DFT results

1. amorphous Co66B20P14: r²SCAN (remark: a learned potential made the glass) density ρ 7.735 g/cm³, mean coordination number ⟨r⟩ 11.5, average bond length d_avg 2.368 angstrom, per-atom formation energy -0.113 eV per atom
2. amorphous Fe70B24Zr6: r²SCAN (remark: a learned potential made the glass) density ρ 7.204 g/cm³, mean coordination number ⟨r⟩ 12.1, average bond length d_avg 2.488 angstrom, per-atom formation energy -0.0261 eV per atom